{"compound": "intermetallic Pd2Ni3(001) surface", "space_group": "C2/m, no. 12", "system": "10.9 Å film", "method": "PBE", "mean NN distance [Å]": 2.491, "vertical distance between the film's topmost and bottommost nuclei [Å]": 9.328, "minimum nearest-neighbour distance [Å]": 2.439}
{"compound": "indium copper oxide InCu3O2", "space_group": "R-3m, no. 166", "system": "(0001) surface, 9.7 Å film", "method": "PBEsol", "mean NN distance [Å]": 1.917, "vertical distance between the film's topmost and bottommost nuclei [Å]": 7.997, "minimum nearest-neighbour distance [Å]": 1.816}
{"compound": "STeW", "space_group": "P-3m1, no. 164", "system": "two-dimensional structure, 1 layer", "method": "rev-vdW-DF2", "mean NN distance [Å]": 2.536, "geometric thickness (center to center of the outermost atoms) [Å]": 3.409, "cell parameter a [Å]": 3.352}
{"compound": "ScTaFe", "space_group": "Fmmm", "system": "(110) surface, 9.0 Å film", "method": "PBEsol", "remark": "doubtful", "mean NN distance [Å]": 2.466, "vertical distance between the film's topmost and bottommost nuclei [Å]": 8.550, "minimum nearest-neighbour distance [Å]": 2.398}
{"compound": "intermetallic Cu3Al4(100) surface", "space_group": "C2/m, no. 12", "system": "4.3 Å film", "method": "PBE", "mean NN distance [Å]": 2.584, "vertical distance between the film's topmost and bottommost nuclei [Å]": 3.503, "minimum nearest-neighbour distance [Å]": 2.572}
{"compound": "SnGe3Se4", "system": "sheet", "method": "PBEsol", "mean NN distance [Å]": 2.549, "geometric thickness (center to center of the outermost atoms) [Å]": 2.702, "cell parameter a [Å]": 8.031, "cell length b [Å]": 8.366, "average distance from Ge to its 5 nearest neighbors [Å]": 2.828, "average distance from Sn to its 5 nearest neighbors [Å]": 2.866}
{"compound": "ordered Hf0.25Ti0.75(110) surface", "space_group": "Pmmm, no. 47", "system": "4.9 Å film", "method": "PBE", "mean NN distance [Å]": 2.657, "vertical distance between the film's topmost and bottommost nuclei [Å]": 2.693, "minimum nearest-neighbour distance [Å]": 2.573}
{"compound": "GeO8Sn2Zn2(100) surface", "space_group": "C2/m, no. 12", "system": "15.6 Å film", "method": "PBEsol", "mean NN distance [Å]": 1.941, "vertical distance between the film's topmost and bottommost nuclei [Å]": 14.28, "minimum nearest-neighbour distance [Å]": 1.874}
{"compound": "2H-S2Sn", "space_group": "P-3m1, no. 164", "system": "two-dimensional structure, 5 layers", "method": "PBE+D3(BJ)", "mean NN distance [Å]": 2.582, "geometric thickness (center to center of the outermost atoms) [Å]": 26.21, "average interlayer distance d [Å]": 5.812}
{"compound": "CSi", "space_group": "P-6m2, no. 187", "system": "two-dimensional structure, 2 layers", "method": "r2SCAN+rVV10", "mean NN distance [Å]": 1.777, "geometric thickness (center to center of the outermost atoms) [Å]": 3.471, "average interlayer distance d [Å]": 3.462}
{"compound": "intermetallic AgCu2Sn(001) surface", "space_group": "Cmcm, no. 63", "system": "8.8 Å film", "method": "PBEsol", "mean NN distance [Å]": 2.677, "vertical distance between the film's topmost and bottommost nuclei [Å]": 6.878, "minimum nearest-neighbour distance [Å]": 2.661}
{"compound": "Cd3SeTe2(010) surface", "space_group": "Imm2, no. 44", "system": "13.8 Å film", "method": "PBE", "mean NN distance [Å]": 2.722, "vertical distance between the film's topmost and bottommost nuclei [Å]": 11.85, "minimum nearest-neighbour distance [Å]": 2.632}
{"compound": "intermetallic NbWMo(010) surface", "space_group": "Fmm2, no. 42", "system": "4.5 Å film", "method": "PBEsol", "mean NN distance [Å]": 2.598, "vertical distance between the film's topmost and bottommost nuclei [Å]": 2.320, "minimum nearest-neighbour distance [Å]": 2.526}
{"compound": "ordered Hf0.5Ti0.5Si(010) surface", "space_group": "P21/m, no. 11", "system": "9.2 Å film", "method": "PBEsol", "mean NN distance [Å]": 2.490, "vertical distance between the film's topmost and bottommost nuclei [Å]": 7.566, "minimum nearest-neighbour distance [Å]": 2.381}
{"compound": "PbRuO4", "space_group": "P-421m", "system": "(100) surface, 7.1 Å film", "method": "PBEsol", "mean NN distance [Å]": 1.908, "vertical distance between the film's topmost and bottommost nuclei [Å]": 7.175, "minimum nearest-neighbour distance [Å]": 1.742}
{"compound": "Ge4SSeTe2", "space_group": "Cm", "system": "(010) surface, 8.0 Å film", "method": "PBEsol", "mean NN distance [Å]": 2.569, "vertical distance between the film's topmost and bottommost nuclei [Å]": 6.432, "minimum nearest-neighbour distance [Å]": 2.372}